CuMn₃Ag₂ (Pm) / DFT (PBEsol) / density 8.673 g/cc / ⟨d_NN⟩ 2.624 Å / lattice parameter a 4.611 Å / cell length b 4.476 Å / c-axis lattice parameter 4.721 Å / cell angle beta (conventional cell) 119.2 deg
Nb₄MoSi₃C₈ (P3m1) / DFT (PBEsol) / density 5.421 g/cc / ⟨d_NN⟩ 1.974 Å / lattice parameter a 3.202 Å / c-axis lattice parameter 22.35 Å / avg. NN distance at the Nb site (4 neighbors) 2.063 Å
HgSnAs₂ (Pmm2) / DFT (PBEsol) / density 6.890 g/cc / ⟨d_NN⟩ 2.629 Å
MgHfRh₄Zn₂ (I4mm) / DFT (r2SCAN) / density 10.66 g/cc / ⟨d_NN⟩ 2.630 Å / lattice parameter a 6.165 Å / c-axis lattice parameter 12.21 Å
In₂Ga₃Al₂As₇ (R3m) / hybrid DFT (HSE06) / density 4.944 g/cc / ⟨d_NN⟩ 2.478 Å / lattice parameter a 4.099 Å / c-axis lattice parameter 70.44 Å / avg. NN distance at the As site (4 neighbors) 2.513 Å
Y2TiNb3Ge4 (C222) / DFT (r2SCAN) / density 6.809 g/cc / ⟨d_NN⟩ 2.679 Å / lattice parameter a 5.687 Å / cell length b 11.99 Å / c-axis lattice parameter 5.687 Å / avg. NN distance at the Ti site (8 neighbors) 2.748 Å
NiAu₂AgIn₂ (R3m) / DFT (r2SCAN) / density 10.69 g/cc / ⟨d_NN⟩ 2.705 Å / lattice parameter a 4.144 Å / c-axis lattice parameter 24.76 Å / avg. NN distance at the Ni site (7 neighbors) 2.736 Å
NbV2Se4Te2 (P3m1) / rev-vdW-DF2 / density 6.204 g/cc / ⟨d_NN⟩ 2.609 Å / lattice parameter a 3.401 Å / c-axis lattice parameter 20.46 Å / avg. NN distance at the V site (6 neighbors) 2.516 Å
W2Ta2C3 (C2/m) / DFT (r2SCAN) / density 15.48 g/cc / ⟨d_NN⟩ 2.136 Å / lattice parameter a 10.31 Å / cell length b 3.074 Å / c-axis lattice parameter 5.265 Å / cell angle beta (conventional cell) 100.1 deg
Co4CdIn3 (P4/mmm) / DFT (r2SCAN) / density 9.827 g/cc / ⟨d_NN⟩ 2.650 Å / lattice parameter a 3.083 Å / c-axis lattice parameter 12.32 Å / avg. NN distance at the Cd site (8 neighbors) 2.700 Å
PTe (Cmcm) / r²SCAN+rVV10 / density 5.349 g/cc / ⟨d_NN⟩ 2.513 Å / lattice parameter a 3.076 Å / cell length b 11.29 Å / c-axis lattice parameter 5.672 Å / avg. NN distance at the P site (3 neighbors) 2.730 Å
Mn₅SeTe₄ (I-4m2), alternating spin-up and spin-down (110) planes / DFT (PBEsol) / density 5.209 g/cc / ⟨d_NN⟩ 2.599 Å